H2PO4⁻-mediated Ge–O cleavage of Ge(OH)3-OSiH3, a cluster model of oxidized SiGe, in aqueous solution, 3 additional explicit water molecules, 1 M etchant, associative mechanism by LC-ωPBE-D3(BJ)/SMD//B3LYP-D4 (remark: this method missed its lab check) -> Δ‡G at 25 °C (greatest increase from the reactants or any preceding local minimum) 30.2 kJ/mol, per-bond log10 TST rate (rate in s⁻¹) for 1 M etchant at T = 25 °C 7.5
aqueous oxidation of the Si-C bond of SiF3-CH3 (a cluster model of a low-k organosilicate) by H2O2 with F⁻, stepwise oxidation by 1 molar preassociated etchant with 3 added explicit waters by r2SCAN-D4/SMD//B3LYP-D4 (remark: this method missed its lab check) -> Gibbs free energy barrier at 25 °C (largest rise from the reactants or any preceding minimum, including off-path minima) 88.2 kJ/mol, log₁₀(k_TST/s⁻¹) per bond (25 °C, [preassociated etchant] = 1 M) -2.7
H3PO4-assisted aqueous reaction of H2O with the ring cluster Si(NH2)2NH(SiH2NH) (a model of silicon nitride) that breaks the Si–N bond of Si(NH2)2-NH, associative pathway, second alternative to the lowest one located, 3 additional explicit waters, etchant concentration 1 mol/L by ωB97M-V/C-PCM//B3LYP-D4 (remark: this method missed its lab check; ωB97M-V's Si-N barriers are far below those from measured etch rates) -> Δ‡G at 25 °C (greatest increase from the reactants or any preceding local minimum) 36.3 kJ/mol
solution-phase Ge–H scission by HF (germanium model cluster Ge(GeH3)F2–H, water as solvent), 3 additional explicit water molecules, 1 M etchant, associative mechanism by ωB97M-V/C-PCM//B3LYP-D4 (remark: this method missed its lab check; ωB97M-V's barriers for Ge and SiGe are far above those from measured etch rates) -> Δ‡G at 25 °C (greatest increase from the reactants or any preceding local minimum) 118.8 kJ/mol, per-bond log10 TST rate (rate in s⁻¹) for 1 M etchant at T = 25 °C -8.0
reaction of the F⁻ anion with GeH2(SiH3)–OH (model compound for SiGe) that cleaves the Ge–O linkage in water, 3 additional explicit water molecules, 1 M etchant, associative mechanism by ωB97M-V/SMD//B3LYP-D4 (remark: this method missed its lab check; rough, as its top isn't a saddle) -> Δ‡G at 25 °C (greatest increase from the reactants or any preceding local minimum) 84.1 kJ/mol, per-bond log10 TST rate (rate in s⁻¹) for 1 M etchant at T = 25 °C -1.9, per-bond log_10(k_TST/L mol⁻¹ s⁻¹) at 25 °C in the dilute limit -1.9
aqueous Si(NH2)3-NHCH3 + HF2⁻ reaction (Si–N cleavage, SiCN cluster model), 3 additional explicit water molecules, 1 M etchant, associative mechanism by r2SCAN-D4/SMD//B3LYP-D4 (remark: this method missed its lab check; ωB97M-V's Si-N barriers are far below those from measured etch rates) -> Δ‡G at 25 °C (greatest increase from the reactants or any preceding local minimum) 23.3 kJ/mol, per-bond log10 TST rate (rate in s⁻¹) for 1 M etchant at T = 25 °C 8.7
aqueous-phase scission of the Si-C linkage by HF with H3O⁺ in the Si(OH)3-CH3 cluster representing a low-κ organosilicate dielectric, 3 further explicit waters, etchant at 1 mol/L, its parts already together, an alternative to the lowest path found, dissociative path by LC-ωPBE-D3(BJ)/SMD//B3LYP-D4 (remark: this method missed its lab check) -> Δ‡G at 25 °C (greatest increase from the reactants or any preceding local minimum) 171.0 kJ/mol
wet-chemical oxidation of SiGe by aqueous H2O2 as modeled at the Si-Si bond of the SiH(GeH3)2-SiH3 cluster, one-step oxidation, [etchant] = 1 M, 3 extra explicit H2O by LC-ωPBE-D3(BJ)/SMD//B3LYP-D4 (remark: this method missed its lab check) -> Δ‡G at 25 °C (greatest increase from the reactants or any preceding local minimum) 153.2 kJ/mol, per-bond log10 TST rate (rate in s⁻¹) for 1 M etchant at T = 25 °C -14.0
Ge-H cleavage reaction between F⁻(aq) and the Ge(SiH3)2F-H cluster model of SiGe, 3 additional explicit water molecules, 1 M etchant, associative pathway, not the lowest path found by ωB97M-V/C-PCM//B3LYP-D4 (remark: this method missed its lab check; rough, as a constrained structure stands in for a saddle; ωB97M-V's barriers for Ge and SiGe are far above those from measured etch rates) -> Δ‡G at 25 °C (greatest increase from the reactants or any preceding local minimum) 149.8 kJ/mol
H2PO4⁻-assisted hydrolysis of the Si–N bond in Si(OH)3-NHSiH3 (a silicon nitride cluster model) in aqueous solution, 3 additional explicit water molecules, 1 M etchant, associative pathway, not the lowest path found by ωB97M-V/SMD//B3LYP-D4 (remark: this method missed its lab check; ωB97M-V's Si-N barriers are far below those from measured etch rates) -> Δ‡G at 25 °C (greatest increase from the reactants or any preceding local minimum) 62.6 kJ/mol
Si-H oxidation of Si(OH)3-H by H2O2(aq), pathway other than the lowest located, oxidation via two or more elementary steps, 3 additional waters treated explicitly, 1 molar etchant by r2SCAN-D4/SMD//B3LYP-D4 (remark: this method missed its lab check) -> Δ‡G at 25 °C (greatest increase from the reactants or any preceding local minimum) 80.9 kJ/mol
the aqueous cleavage of the Si-Si bond of Si(SiH3)2F-SiH3 (a cluster model of silicon) by OH⁻, 3 further explicit waters, etchant at 1 mol/L, associative path by ωB97M-V/C-PCM//B3LYP-D4 (remark: this method missed its lab check; rough, as its top isn't a saddle) -> Δ‡G at 25 °C (greatest increase from the reactants or any preceding local minimum) 23.8 kJ/mol, per-bond log10 TST rate (rate in s⁻¹) for 1 M etchant at T = 25 °C 8.6
Si–O bond-breaking reaction of the SiO2 model cluster Si(OH)2F-OSi(OH)3 with HF and H3PO4 in water, 3 extra explicit H2O, [preassociated etchant] = 1 M, associative mechanism by ωB97M-V/SMD//B3LYP-D4 (remark: this method missed its lab check) -> Δ‡G at 25 °C (greatest increase from the reactants or any preceding local minimum) 47.7 kJ/mol, log₁₀(k_TST/s⁻¹) per bond (25 °C, [preassociated etchant] = 1 M) 4.4
aqueous cleavage of the Si-O bond of SiF3-OB(OH)3⁻ (a cluster model of borosilicate glass) by water (helped by H3PO4), 3 additional explicit water molecules, 1 M etchant, associative pathway, not the lowest path found by LC-ωPBE-D3(BJ)/SMD//B3LYP-D4 (remark: this method missed its lab check; rough, as a constrained structure stands in for a saddle) -> Δ‡G at 25 °C (greatest increase from the reactants or any preceding local minimum) 31.3 kJ/mol
the aqueous cleavage of the Al-O bond of Al(OH)F(H2O)-OAl(OH)2(H2O) (a cluster model of Al2O3) by HF2⁻, 3 further explicit waters, etchant at 1 mol/L, a path on which the metal first binds the new group by LC-ωPBE-D3(BJ)/SMD//B3LYP-D4 (remark: this method missed its lab check; the metal has fewer neighbors than in many solids, so may react far more easily than its film; the metal may hold too few waters; ωB97M-V's barriers on metals are below measured ones; forms with a further bridge, which can be much lower, were left out) -> Δ‡G at 25 °C (greatest increase from the reactants or any preceding local minimum) 40.9 kJ/mol, per-bond log10 TST rate (rate in s⁻¹) for 1 M etchant at T = 25 °C 5.6
breaking of the W-O bond in a cluster model of WO3, WO2(OH)-OWO2OH, on reaction with H2SO4 in the aqueous phase, 3 additional explicit water molecules, 1 M preassociated etchant, incoming ligand binds to the metal first by PBE0-D3(BJ)/SMD//B3LYP-D4 (remark: this method missed its lab check; a lower path may exist; the metal has fewer neighbors than in many solids, so may react far more easily than its film; the metal may hold too few waters; ωB97M-V's barriers on metals are below measured ones; forms with a further bridge, which can be much lower, were left out) -> Δ‡G at 25 °C (greatest increase from the reactants or any preceding local minimum) 40.5 kJ/mol, log₁₀(k_TST/s⁻¹) per bond (25 °C, [preassociated etchant] = 1 M) 5.7